DFT results

Within HSE06, the complex formed by Al at the Si position and Be at the Si position in 4H-SiC [P63mc, no. 186] (4H polytype, charge -1, spin 1, on the hexagonal site of Si and the hexagonal site of Si, about C1 symmetry, nucleus: Be with 3 C at 1.78 to 1.90 Å, part of the defect, 2.19 Å from the atom with the most spin) (remark: the ground state is unsure) is found to have a principal ⁹Be hyperfine value (smallest in size) of 2.80 MHz, a principal ⁹Be hyperfine value (middle in size) of 3.60 MHz and a principal ⁹Be hyperfine value (largest in size) of 5.48 MHz.